DFT results

## hydroxylated α-Al2O3(0001), with 15.3 bridging OH per nm², C atom (in a molecule with no bond to the surface; bonded to 2 O and C) of intact adsorbed acetic acid, coverage 0.73 per nm²
r2SCAN ΔSCF on r2SCAN+rVV10 geometries results
remark: not checked against measurements
initial-state part of the C 1s shift (relative to C bonded to 2 O and C in gaseous AcOH): -0.37 eV